Q: What does r2SCAN meta-GGA give for CdAlInS$_2$Te$_2$ [C2]?
A: The average volume per atom is 29.7 Å3/atom.

Q: What does r2SCAN+D3(BJ)-ATM give for Pt$_2$Pd$_3$Cu [P4/mmm]?
A: The average volume per atom is 14.3 Å3/atom.

Q: What does DFT (PBEsol) give for Sr2ZrNi3Sb4 [P-4m2]?
A: The average volume per atom is 21.8 Å3/atom.

Task: estimate the r2SCAN meta-GGA result for Ru$_2$NiCu$_5$ [P3m1].
Answer: average volume per atom 12.1 Å3/atom